Calculated properties

Crystal	Space group	Case	Functional	Result
Ni8GaSi15	F-43m	interstitial H	r2SCAN	E_bind (single H interstitial) -1.70 eV; excess volume of the cell with one added H atom over the pristine cell 4.8 Å³; net cell magnetic moment change ΔM for one added H atom 0.00 μB
Na3PtAg2Sn3 (201)	Cmc21	-	r2SCAN	surface formation energy 0.52 J m⁻²
Ir2AgP2Cl	P4mm	-	r2SCAN	calculated band gap Eg 0.00 eV
ErPdCu4	F-43m	(111) surface	r2SCAN	r2SCAN E_ads(CH4, molecular) -0.10 eV
Ta2FeOsAl2	Cmcm	(101) surface	r2SCAN	vacuum work function 4.36 eV
Pt3Al2Si4	P-3m1	-	r2SCAN	density 8.58 g cm⁻³; energy relative to the most stable decomposition products 23 meV per atom; atomization energy per atom 5.43 eV/atom; DOS(EF) 0.23 per eV per atom
ilmenite-type MgGeO3	R-3	H_i	r²SCAN, against HSE06's band edges	depth of the donor charge transition level from the CBM 0.98 eV; trap depth of the deepest defect level, relative to the nearest band edge 0.98 eV; E_f(H_i⁺) at the VBM referenced to H2(g) -2.02 eV
Bi23IrO36 (10-1)	P1	-	r2SCAN	surface formation energy 0.43 J m⁻²